{"formula": "Li4H16As3PC4O12", "sg": "P1, triclinic", "xc": "r²SCAN+D3(BJ)", "maximum distance from Li to its first-shell neighbors [Å]": 2.037}
{"formula": "CdLiI3", "sg": "C2/m, monoclinic", "case": "under uniaxial strain of -0.8% in the [100] direction", "xc": "HSE06+D3", "maximum distance from Li to its first-shell neighbors [Å]": 3.085}
{"formula": "LiRbH2Br2Cl2", "sg": "C2, monoclinic", "case": "under uniaxial strain of +1.2% in the [010] direction", "xc": "DFT-HSE06", "maximum distance from Li to its first-shell neighbors [Å]": 2.516}
{"formula": "AlLiCu4", "sg": "C2/m, monoclinic", "case": "under uniaxial strain of +1% in the [001] direction", "xc": "DFT-r2SCAN", "maximum distance from Li to its first-shell neighbors [Å]": 2.648, "mean transverse normal strain [%]": -0.342}